Simulation summary

Nb₅Mo in #164; MS0; electronic density of states near the Fermi level (within about 0.2 eV): 1.249 states/eV per atom
TiCo₂PtAl₂ in #38; MS-B86bl; electronic density of states near the Fermi level (within about 0.2 eV): 0.340 states/eV per atom; spin polarisation of the electronic states near the Fermi level: 74.26 %; maximum atom-resolved spin moment: 1.150 Bohr magnetons
Lu₂GeO₂ in #139; PBEsol; electronic density of states near the Fermi level (within about 0.2 eV): 0.372 states/eV per atom
Co₂Se₃ (cobalt sesquiselenide) in #11, [001] axis strained uniaxially by +0.5%; r2SCAN; electronic density of states near the Fermi level (within about 0.2 eV): 0.357 states/eV per atom
PdNi₂B in #63, +1% biaxial strain in (001), no Poisson relaxation; r2SCAN; electronic density of states near the Fermi level (within about 0.2 eV): 0.609 states/eV per atom; strain energy: 3.078 meV atom⁻¹; ⟨σ∥⟩ (tension positive): 4.722 GPa
BaZnSb₂ in #139; vdW-DF2; electronic density of states near the Fermi level (within about 0.2 eV): 0.222 states/eV per atom
Fe₇Pd in #139; LDA; electronic density of states near the Fermi level (within about 0.2 eV): 1.244 states/eV per atom; spin polarisation of the electronic states near the Fermi level: -0.17 %; maximum atom-resolved spin moment: 2.353 Bohr magnetons; magneto-crystalline anisotropy energy per atom (positive values indicate an easy axis): 0.020 meV atom⁻¹; volumetric magnetocrystalline anisotropy Kmc (positive for easy axis, negative for easy plane): 0.285 MJ/m³; M_orb for the most magnetic atomic species: 0.037 Bohr magnetons
Dy2Pd3ZnSi4 in P-4m2; r2SCAN; electronic density of states near the Fermi level (within about 0.2 eV): 0.773 states/eV per atom; spin polarisation of the electronic states near the Fermi level: -60.94 %; maximum atom-resolved spin moment: 4.743 Bohr magnetons
Cu₂AuSn in #123; SCAN; electronic density of states near the Fermi level (within about 0.2 eV): 0.284 states/eV per atom; average electron speed at the Fermi level: 11.03 10⁵ m/s
PtWS₄ in #166; rev-vdW-DF2; electronic density of states near the Fermi level (within about 0.2 eV): 0.218 states/eV per atom
Ca2TaO3 in Immm, at 16 GPa; HSE06; electronic density of states near the Fermi level (within about 0.2 eV): 0.231 states/eV per atom
PdNiCuSn in #47, applied [001]–[010] shear of +3.6%; r²SCAN-L; electronic density of states near the Fermi level (within about 0.2 eV): 0.448 states/eV per atom; average electron speed at the Fermi level: 5.761 10⁵ m/s; strain energy: 3.071 meV atom⁻¹; shear component of the stress tensor: 1.948 GPa
TiNi₆Ga in #123; r2SCAN; electronic density of states near the Fermi level (within about 0.2 eV): 0.765 states/eV per atom
BaNiGe2 in Cmcm, on the lattice of BaNiSn2; PBEsol; electronic density of states near the Fermi level (within about 0.2 eV): 0.748 states/eV per atom; G_Hill: 11.50 GPa; polycrystalline Young's modulus (Hill): 29.58 GPa; polycrystalline Poisson's ratio ν (Hill average): 0.285; polycrystalline longitudinal sound velocity: 2.615 km s⁻¹; S-wave velocity of the polycrystalline material: 1.433 km s⁻¹
MnP-type MoAs in Pnma, +4.5% shear strain between [001] and [010]; WC; electronic density of states near the Fermi level (within about 0.2 eV): 0.607 states/eV per atom
SbTeSe3 in P21/m, at 3 GPa; HSE06 (remark: doubtful: the cell's symmetry or starting geometry may have kept it from a lower structure); electronic density of states near the Fermi level (within about 0.2 eV): 0.285 states/eV per atom